First-principles data

Q: What does DFT-r2SCAN give for BaMn3Se4 (space group Cmc21)?
A: The magnetic moment is 0.00 μB/atom.

Q: What does DFT-r2SCAN give for the (3 1 0) facet of SrFe₂S₄ (space group I422) (remark: may be polar)?
A: The surface energy is 0.49 J/m2.

Q: What does DFT-r2SCAN give for Co₂NbSi (space group Cm)?
A: The largest atomic moment is 1.58 μB, the magnetisation is 0.00 T, the size of the spin polarisation at Fermi level is 0.00 % and the lead of parallel spins over the best other order is -8 meV per magnetic atom.

Q: What does DFT-r2SCAN give for the (0 0 1) facet of CaB₂O₄(I)?
A: The ionization potential is 6.49 eV.